| Formula | System | Functional | Remark | Bond distance R(N–H) [Å] | Bond distance R(N–Si) [Å] | d(N–C_ads) [Å] | H···N distance of the donated hydrogen bond [Å] |
|---|---|---|---|---|---|---|---|
| amorphous Si3N4 with areal densities of 4.3 × 10¹⁴ NH2/cm² and 4.3 × 10¹⁴ NH/cm² | surface N atom (bonded to H and Si, and to C of the adsorbate; donating an H bond to N; 0.6 Å below the adsorbate-free surface's top heavy atom) beside reacted 2,2,6,6-tetramethyl-3,5-heptanedione (enol) (inserted into a surface Si-N bond), coverage 0.43 × 10¹⁴ cm⁻² | r2SCAN+rVV10 | one small patch, and a learned potential made the glass; the surface is metastable, as it has a lower form; other products may be lower | 1.02 | 1.76 | 1.44 | 2.11 |